- reaction CoCp(CO)2* → CoCp(CO)* + CO* on Co/Si-terminated CoSi(100) precovered with 15.4 H per nm², 1.56 nm² surface supercell: harmonic transition-state theory on optB88-vdW//rev-vdW-DF2 (remark: the same calculation in rev-vdW-DF2 missed its lab check on clean surfaces' barriers; the barrier may be too high, as the path starts above the reactants' lowest state; may be too fast, as any rise to the separated fragments isn't counted) lg(k_fwd/s⁻¹) at 200 °C 4.8, lg(k_fwd/s⁻¹) at 300 °C 6.1, lg(k_fwd/s⁻¹) at 400 °C 7.1, log10 γ (reaction probability per gas-phase collision with the surface, no blocking by the layer, 300 °C) -0.3
- Ru(C6H6)* → Ru* + C6H6* on the Ru(10-11) surface: harmonic transition-state theory on r2SCAN+rVV10//rev-vdW-DF2 (remark: the same calculation in rev-vdW-DF2 missed its lab check on barriers; an adsorbate's ring lies on the surface, and has nearly left its metal; an earlier saddle may be higher) lg(k_fwd/s⁻¹) at 200 °C 10.2, lg(k_fwd/s⁻¹) at 300 °C 10.7, lg(k_fwd/s⁻¹) at 400 °C 11.1
- MoI4(a) → MoI3(a) + I(a) on the Si-terminated (110) face of Mo5Si3: harmonic transition-state theory on optB88-vdW//rev-vdW-DF2 (remark: the same calculation in rev-vdW-DF2 missed its lab check on barriers; it probably has a faster way to split; only an estimate, as no saddle converged) lg(k_fwd/s⁻¹) at 200 °C 7.8, lg(k_fwd/s⁻¹) at 300 °C 8.5, lg(k_fwd/s⁻¹) at 400 °C 9.1, log₁₀(k_−1/s⁻¹), reverse step, per site with θ = 1 for each reacting adsorbate, T = 300 °C -10.5, log10 of the reactive uptake coefficient per gas-surface collision at T = 300 °C 0.0
- (CH3)3CNH2* → CH3C(CH2)(CH3)NH2* + H* on Mo(110) precovered with 10.7 O/nm², 1.12 nm² surface supercell: harmonic transition-state theory on optB88-vdW//rev-vdW-DF2 (remark: the same calculation in rev-vdW-DF2 missed its lab check on clean surfaces' barriers; the layer has a lower arrangement that the search missed; the layer rearranges into a higher form than its reference, and a lower one may exist; may be too fast, as any rise to the separated fragments isn't counted) lg(k_fwd/s⁻¹) at 200 °C 1.8, lg(k_fwd/s⁻¹) at 300 °C 3.6, lg(k_fwd/s⁻¹) at 400 °C 4.9
- the reaction CCO* → CO* + C* on Al/Ru-terminated RuAl(110): harmonic transition-state theory on rev-vdW-DF2 (remark: this method missed its lab check on barriers) lg(k_fwd/s⁻¹) at 200 °C 9.4, lg(k_fwd/s⁻¹) at 300 °C 10.1, lg(k_fwd/s⁻¹) at 400 °C 10.5, log₁₀(k_−1/s⁻¹), reverse step, per site with θ = 1 for each reacting adsorbate, T = 300 °C -0.6
- reaction Rh(acac)(cod)* + O* → Rh(cyclo[CH2CH2CHCHCH2CHCHCH])(acac)* + OH* on Rh(100), acac: acetylacetonate, cod: 1,5-cyclooctadiene: harmonic transition-state theory on RPBE//rev-vdW-DF2 200 °C forward rate constant per site at unit coverages, log10(k/s⁻¹) 0.6, 300 °C forward rate constant per site at unit coverages, log10(k/s⁻¹) 2.7, 400 °C forward rate constant per site at unit coverages, log10(k/s⁻¹) 4.1, log₁₀(k_−1/s⁻¹), reverse step, per site with θ = 1 for each reacting adsorbate, T = 300 °C 2.5
- reaction Cu(iPr-amd)* → Cu(CH3CH(CH2)NC(CH3)NCH(CH3)CH3)* + H* on Al-terminated θ-CuAl2(001) precovered with 2.7 CH3CH(CH2)CH3 per nm², 1.83 nm² cell, iPr-amd: N,N'-diisopropylacetamidinate: harmonic transition-state theory on RPBE//rev-vdW-DF2 (remark: the surface itself rearranges; the layer rearranges into a lower form than its reference; counts from the reactant's rearranged layer; the search may have missed a lower arrangement of the layer; may be too fast, as any rise to the separated fragments isn't counted) lg(k_fwd/s⁻¹) at 200 °C -5.9, lg(k_fwd/s⁻¹) at 300 °C -2.7, lg(k_fwd/s⁻¹) at 400 °C -0.4
- the reaction cyclo[C(CH)CCCHCH]* → cyclo[CCCCHCH]* + CH* on Al-terminated D023-ZrAl3(110): harmonic transition-state theory on rev-vdW-DF2 (remark: this method missed its lab check on barriers) lg(k_fwd/s⁻¹) at 200 °C -4.7, lg(k_fwd/s⁻¹) at 300 °C -1.6, lg(k_fwd/s⁻¹) at 400 °C 0.6, log₁₀(k_−1/s⁻¹), reverse step, per site with θ = 1 for each reacting adsorbate, T = 300 °C 2.2
- the reaction Ni(CH2CHCH2)(Cp)* → Ni(CH2CCH2)(Cp)* + H* on Si-terminated NiSi2(111) precovered with 2.6 N(CH3)2 per nm², 1.15 nm² cell: harmonic transition-state theory on RPBE//rev-vdW-DF2 (remark: may be too fast, as any rise to the separated fragments isn't counted; the reactant is unbound in this method, so this means little) lg(k_fwd/s⁻¹) at 200 °C -1.8, lg(k_fwd/s⁻¹) at 300 °C 1.0, lg(k_fwd/s⁻¹) at 400 °C 3.0
- reaction Ir(CH2CHCHCH2)(Cp)* → Ir(CH2CHCHCH2)* + (Cp)* on Ir(211): harmonic transition-state theory on RPBE//rev-vdW-DF2 (remark: DFT didn't follow the whole path) lg(k_fwd/s⁻¹) at 200 °C 12.2, lg(k_fwd/s⁻¹) at 300 °C 12.3, lg(k_fwd/s⁻¹) at 400 °C 12.4, log₁₀(k_−1/s⁻¹), reverse step, per site with θ = 1 for each reacting adsorbate, T = 300 °C -6.6
- the reaction HCO* → CH* + O* on Al/Cu-terminated η2-CuAl(001) (axes b < c < a): harmonic transition-state theory on optB88-vdW//rev-vdW-DF2 (remark: the same calculation in rev-vdW-DF2 missed its lab check on barriers) lg(k_fwd/s⁻¹) at 200 °C 7.4, lg(k_fwd/s⁻¹) at 300 °C 8.3, lg(k_fwd/s⁻¹) at 400 °C 9.0, log₁₀(k_−1/s⁻¹), reverse step, per site with θ = 1 for each reacting adsorbate, T = 300 °C -1.1
- the reaction SiH3CH3* → SiH2CH3* + H* on Ni/Si-terminated NiSi(111) precovered with 1.9 (Cp) per nm², 1.54 nm² cell: harmonic transition-state theory on optB88-vdW//rev-vdW-DF2 (remark: the same calculation in rev-vdW-DF2 missed its lab check on clean surfaces' barriers; an adsorbed state may be short-lived) lg(k_fwd/s⁻¹) at 200 °C 7.7, lg(k_fwd/s⁻¹) at 300 °C 8.2, lg(k_fwd/s⁻¹) at 400 °C 8.6
- MoCl4(ads) → MoCl3(ads) + Cl(ads) on MoSi2(112) (tetragonal, Si termination, H precoverage 7.3 nm⁻²), 1.24 nm² surface supercell: harmonic transition-state theory on RPBE//rev-vdW-DF2 (remark: the layer rearranges into a higher form than its reference, and a lower one may exist; may be too fast, as any rise to the separated fragments isn't counted) lg(k_fwd/s⁻¹) at 200 °C 12.1, lg(k_fwd/s⁻¹) at 300 °C 12.3, lg(k_fwd/s⁻¹) at 400 °C 12.4, log10 γ (reaction probability per gas-phase collision with the surface, no blocking by the layer, 300 °C) -3.5
- splitting of SiClCH3* into CH3* + SiCl* on the mixed silicon/titanium-terminated Ti5Si3(0001) surface: harmonic transition-state theory on r2SCAN+rVV10//rev-vdW-DF2 (remark: the same calculation in rev-vdW-DF2 missed its lab check on barriers; run without spin, with rev-vdW-DF2's change with spin added; the program warned about an electronic state) lg(k_fwd/s⁻¹) at 200 °C -1.2, lg(k_fwd/s⁻¹) at 300 °C 1.4, lg(k_fwd/s⁻¹) at 400 °C 3.3, log₁₀(k_−1/s⁻¹), reverse step, per site with θ = 1 for each reacting adsorbate, T = 300 °C -0.3
- the reaction NiO(iPr-dad)* → NiO* + iPr-dad* on Ni(111), iPr-dad: 1,4-diisopropyl-1,4-diazabutadiene: harmonic transition-state theory on optB88-vdW//rev-vdW-DF2 (remark: the same calculation in rev-vdW-DF2 missed its lab check on barriers) lg(k_fwd/s⁻¹) at 200 °C 0.2, lg(k_fwd/s⁻¹) at 300 °C 2.4, lg(k_fwd/s⁻¹) at 400 °C 3.9, log₁₀(k_−1/s⁻¹), reverse step, per site with θ = 1 for each reacting adsorbate, T = 300 °C 9.8
- reaction Si3H8* → SiH3SiH2* + SiH3* on Si-terminated MnP-type RhSi(011) (axes b < a < c) precovered with 10.1 F per nm², 1.58 nm² surface supercell: harmonic transition-state theory on rev-vdW-DF2 (remark: this method missed its lab check on clean surfaces' barriers; the surface itself rearranges; the layer rearranges into a lower form than its reference; the layer has a lower arrangement that the search missed; counts from the reactant's rearranged layer; the top may be too high, as its layer is in a higher form than the reactant's; may include a further rebuilding of the surface; only an estimate, as no saddle converged) lg(k_fwd/s⁻¹) at 200 °C -0.5, lg(k_fwd/s⁻¹) at 300 °C 2.0, lg(k_fwd/s⁻¹) at 400 °C 3.7
- the reaction SiH3N(CH3)2* → N(CH3)2* + SiH3* on Si-terminated TaSi2(10-12) precovered with 11.8 Si per nm², 1.53 nm² cell: harmonic transition-state theory on rev-vdW-DF2 (remark: this method missed its lab check on clean surfaces' barriers) lg(k_fwd/s⁻¹) at 200 °C 7.1, lg(k_fwd/s⁻¹) at 300 °C 8.0, lg(k_fwd/s⁻¹) at 400 °C 8.7, log₁₀(k_−1/s⁻¹), reverse step, per site with θ = 1 for each reacting adsorbate, T = 300 °C 0.6, log10 of the reactive uptake coefficient per gas-surface collision at T = 300 °C -1.0
- reaction cyclo[CH2CH2CH2CH2CH]* → cyclo[CH2CH2CH2CHCH]* + H* on Mo/N-terminated β-Mo2N(001): harmonic transition-state theory on optB88-vdW//rev-vdW-DF2 (remark: the same calculation in rev-vdW-DF2 missed its lab check on barriers) lg(k_fwd/s⁻¹) at 200 °C 8.6, lg(k_fwd/s⁻¹) at 300 °C 9.3, lg(k_fwd/s⁻¹) at 400 °C 9.8, log₁₀(k_−1/s⁻¹), reverse step, per site with θ = 1 for each reacting adsorbate, T = 300 °C 5.7
- surface reaction Al(CH3)Cl_ads → AlCl_ads + CH3_ads on NiAl(100), Al termination: harmonic transition-state theory on RPBE//rev-vdW-DF2 lg(k_fwd/s⁻¹) at 200 °C 7.8, lg(k_fwd/s⁻¹) at 300 °C 8.6, lg(k_fwd/s⁻¹) at 400 °C 9.1, log₁₀(k_−1/s⁻¹), reverse step, per site with θ = 1 for each reacting adsorbate, T = 300 °C 2.9
- reaction Co(acac)2* → Co(acac)* + acac* on Si-terminated CoSi2(111) precovered with 6.1 Co per nm², 1.49 nm² cell, acac: acetylacetonate: harmonic transition-state theory on rev-vdW-DF2 (remark: this method missed its lab check on clean surfaces' barriers; the barrier may be too high, as the path starts above the reactants' lowest state; may be too fast, as any rise to the separated fragments isn't counted) lg(k_fwd/s⁻¹) at 200 °C 5.2, lg(k_fwd/s⁻¹) at 300 °C 6.8, lg(k_fwd/s⁻¹) at 400 °C 7.9, log10 of the reactive uptake coefficient per gas-surface collision at T = 300 °C 0.0
- the reaction MoO2Cl2* → MoO2Cl* + Cl* on Si-terminated Mo3Si(110) precovered with 8.9 Si per nm², 1.35 nm² cell: harmonic transition-state theory on optB88-vdW//rev-vdW-DF2 (remark: the same calculation in rev-vdW-DF2 missed its lab check on clean surfaces' barriers; an adsorbed state may be short-lived; no saddle, as the path falls straight to the products; may be too fast, as any rise to the separated fragments isn't counted) lg(k_fwd/s⁻¹) at 200 °C 10.2, lg(k_fwd/s⁻¹) at 300 °C 10.6, lg(k_fwd/s⁻¹) at 400 °C 10.8
- SiHCl3* dissociation to SiCl3* + H* on the (112) face of Si-terminated tetragonal WSi2 carrying 4.0 N(CH3)2 per nm², 1.24 nm² surface supercell: harmonic transition-state theory on rev-vdW-DF2 (remark: this method missed its lab check on clean surfaces' barriers; the barrier may be too low, as DFT didn't follow the whole path; may be too fast, as any rise to the separated fragments isn't counted) lg(k_fwd/s⁻¹) at 200 °C 4.4, lg(k_fwd/s⁻¹) at 300 °C 5.9, lg(k_fwd/s⁻¹) at 400 °C 6.9, log10 γ (reaction probability per gas-phase collision with the surface, no blocking by the layer, 300 °C) -7.3
- reaction AlH3(N(CH3)3)* → AlH2(N(CH3)3)* + H* on Al/Ir-terminated IrAl(110) precovered with 9.8 F per nm², 1.02 nm² surface supercell: harmonic transition-state theory on rev-vdW-DF2 (remark: this method missed its lab check on clean surfaces' barriers; the surface itself rearranges; a bond is so stretched that an adsorbate may be little more than its pieces; the layer rearranges into a lower form than its reference; it may split as it lands; the layer has a lower arrangement that the search missed; counts from the reactant's rearranged layer; the top may be too high, as its layer is in a higher form than the reactant's; the search may have missed a lower arrangement of the layer; may include a further rebuilding of the surface; may be too fast, as any rise to the separated fragments isn't counted) lg(k_fwd/s⁻¹) at 200 °C 8.9, lg(k_fwd/s⁻¹) at 300 °C 9.6, lg(k_fwd/s⁻¹) at 400 °C 10.2
- decomposition of surface-bound SiHCl3 to surface-bound SiHCl2 and Cl on Si-terminated IrSi(011) (b < a < c) bearing an Ir precoverage of 19.1 per nm², 1.57 nm² surface supercell: harmonic transition-state theory on RPBE//rev-vdW-DF2 (remark: the surface itself rearranges; it may split as it lands; the saddle is mainly another motion than the bond's breaking; the reactant is unbound in this method, so this means little) lg(k_fwd/s⁻¹) at 200 °C 6.4, lg(k_fwd/s⁻¹) at 300 °C 7.4, lg(k_fwd/s⁻¹) at 400 °C 8.1